fluorine-on-oxygen substitutional defect in InGaZnO4 (amorphous), O site, d(Ga–O) = 1.83, 1.85 Å and d(Zn–O) = 1.96 Å in the defect-free cell by DD-PBE0 (remark: a learned potential made the glass; not checked against measurements; one site in one model; the ion has left its site, so it's more like an interstitial near a neutral vacancy) -> (+1/-1) transition level below the conduction band -0.20 eV
nitrogen-on-oxygen substitutional defect in In2O3 (amorphous), on the site of a host O formerly bound to In (2.12 Å), In (2.15 Å), In (2.17 Å) and In (2.47 Å) by HSE06 (relaxed in HSE06) (remark: a learned potential made the glass; not checked against measurements, and a related check on crystals missed; the RPA puts such levels lower in energy; one site in one model; includes a lasting rearrangement of the glass) -> (+1/-1) transition level below the conduction band 0.15 eV
+2 charge state of the peroxide created when holes self-trap in amorphous 2:1:1 In-Ga-Zn oxide, on atoms within a few Å of an O site at the VBM, initially bonded to Ga (1.88 Å), Zn (1.88 Å) and Zn (1.91 Å) by r2SCAN meta-GGA (remark: a learned potential made the glass; not checked against measurements, and a related check on crystals missed; one site in one model; the holes would rather be in the valence band) -> (+2/0) transition level below the conduction band 1.44 eV, (+2/0) transition level above the valence band -0.18 eV
self-trapped holes (a peroxide at charge +2) in amorphous In-Ga-Zn oxide (In:Ga:Zn = 1:1:2), on atoms within a few Å of an O site at the top of the valence band, originally bonded to Ga at 1.84 Å, Zn at 1.91 Å, Zn at 1.97 Å by DD-PBE0 (remark: a learned potential made the glass; not checked against measurements, and a related check on crystals missed; one site in one model) -> (+2/0) transition level below the conduction band 2.16 eV, (+2/0) transition level above the valence band 1.22 eV
substitutional nitrogen impurity (N_O) in an amorphous oxide of In and Zn in the atomic ratio 1:5, on the site of a host O formerly bound to Zn (1.93 Å), Zn (1.99 Å), Zn (2.04 Å) and Zn (2.07 Å) by DD-PBE0 (remark: a learned potential made the glass; not checked against measurements, and a related check on crystals missed; a single hole may be bound too weakly; one site in one model) -> donor ionization energy (+1/0) 0.35 eV, (0/-1) acceptor level below the conduction band 0.78 eV, (+1/0) donor level above the valence band 2.32 eV, acceptor ionization energy (0/-1) 1.89 eV
oxygen vacancy point defect in non-crystalline Ga2O3, number of atoms: 180, sample index: 5 by DD-PBE0 (remark: a learned potential made the glass; not checked against measurements; corrected for the glass's own relaxation) -> E_c − E(+2/0), lowest-energy site for each charge state 0.72 eV
one N atom replacing one O atom in amorphous In-Ga-Zn oxide (In:Ga:Zn atomic ratio 1:3:2), O site, d(Ga–O) = 1.84, 1.85 Å and d(Zn–O) = 1.99 Å in the defect-free cell by HSE06 (relaxed in HSE06) (remark: a learned potential made the glass; not checked against measurements, and a related check on crystals missed; the RPA puts such levels lower in energy; one site in one model) -> (+1/-1) transition level below the conduction band 1.09 eV
interstitial O2 in amorphous In-Ga-O (In:Ga = 1:1), adjacent to a void, where the charge 0 state is a triplet O2 molecule with no metal bound to either O by HSE06 hybrid DFT (remark: a learned potential made the glass; not checked against measurements, and a related check on crystals missed; one site in one model) -> (0/-2) transition level below the conduction band 0.10 eV, (0/-1) acceptor level below the conduction band 0.39 eV, (-1/-2) double acceptor level below the conduction band -0.20 eV
oxygen vacancy in 2:1:3 amorphous In-Ga-Zn oxide (In:Ga:Zn cation ratio), mean of the values at the individual sites by HISS (remark: a learned potential made the glass; not checked against measurements; leaves out sites that trap nothing, so probably too deep for the whole film; some of its traps are shallow in r2SCAN, and may ionise in a larger cell) -> (+2/0) transition level below the conduction band 0.02 eV, (+2/0) charge transition level below the conduction band minimum, after any downhill hop in each charge state -0.25 eV, trap depth of ε(+2/0) below the CBM, no hop between the two charge states 0.24 eV
oxygen interstitial defect in a-In-Ga-O, In/Ga = 3/1, site with a peroxo group for q = 0, binding Ga (1.96 Å) and In (2.20 Å) through one O, Ga (1.88 Å) and In (2.56 Å) through the other by r2SCAN meta-GGA (remark: a learned potential made the glass; not checked against measurements, and a related check on crystals missed; the RPA puts such levels lower in energy; one site in one model) -> (0/-2) transition level below the conduction band 0.55 eV
an adatom of Sb on free-standing monolayer h-BN by HSE06 hybrid DFT (remark: the conduction band edge is a weakly bound state; such values missed their lab check) -> donor ionization energy (+1/0) 5.16 eV, (0/-1) acceptor level below the conduction band 0.58 eV
oxygen vacancy in 1:2:1 amorphous In-Ga-Zn oxide (In:Ga:Zn cation ratio), number of atoms: 171, sample index: 3 by HSE06 hybrid DFT (remark: a learned potential made the glass; not checked against measurements; the RPA puts such levels lower in energy; corrected for the glass's own relaxation) -> E_c − E(+2/0), lowest-energy site for each charge state -0.03 eV
an O vacancy in amorphous In-Ga-Zn oxide (In:Ga:Zn = 1:1:4), 156-atom sample no. 4 by HISS (remark: a learned potential made the glass; not checked against measurements; corrected for the glass's own relaxation) -> E_c − E(+2/0), lowest-energy site for each charge state 0.27 eV
oxygen interstitial defect in a-Ga-Zn-O, Ga/Zn = 1/5, at a site where it relaxes in charge state 0 to a peroxide ion, with O–Zn bonds of 1.90 and 1.97 Å on one O and 2.07 and 2.08 Å on the other by DD-PBE0 (remark: a learned potential made the glass; not checked against measurements, and a related check on crystals missed; one site in one model) -> (0/-2) transition level below the conduction band 1.58 eV, (0/-2) transition level above the valence band 1.96 eV
one F atom replacing one O atom in amorphous In-Ga-Zn oxide (In:Ga:Zn atomic ratio 1:4:1), O site, first coordination shell in the undefected structure: 3 Ga at 1.80, 1.81, 2.03 Å by HISS (remark: a learned potential made the glass; not checked against measurements; one site in one model; the ion has left its site, so it's more like an interstitial near a neutral vacancy) -> (+1/-1) transition level below the conduction band -0.19 eV
oxygen vacancy in 4:1:1 amorphous In-Ga-Zn oxide (In:Ga:Zn cation ratio), number of atoms: 174, sample index: 2 by HSE06 hybrid DFT (remark: a learned potential made the glass; not checked against measurements; the RPA puts such levels lower in energy; corrected for the glass's own relaxation) -> E_c − E(+2/0), lowest-energy site for each charge state -0.35 eV